With a mean-field microkinetic model on r2SCAN+rVV10//rev-vdW-DF2 (worse than guessing on published processes), we obtain for the Mo(acac)3/(CH3)2NNH2 thermal ALD process for Mo on Mo(110) (doses: 10 Pa for 2 s then 100 Pa for 10 s, with 5 s purges, acac: acetylacetonate) (remark: this model missed its lab check; the precursor already loosens a ligand as it lands; the model has no sink for the precursor's carbon, so any that stays limits growth; no growth of Mo, with solid C favoured; that may be false, as this functional puts deposition too far uphill) a net per-cycle Mo growth at 100 °C of 0.00 atoms/nm², a net per-cycle Mo growth at 200 °C of 0.00 atoms/nm², a net per-cycle Mo growth at 300 °C of 0.00 atoms/nm² and a net per-cycle Mo growth at 400 °C of 0.00 atoms/nm².